{"compound": "Co3AgPt2Sb6", "space_group": "No. 148", "method": "PET-OMat-S (machine-learned potential)", "E_f [eV atom⁻¹]": -0.20}
{"compound": "C2H3AuClN", "space_group": "No. 11", "method": "r2SCAN+rVV10", "E_f [eV atom⁻¹]": -0.11}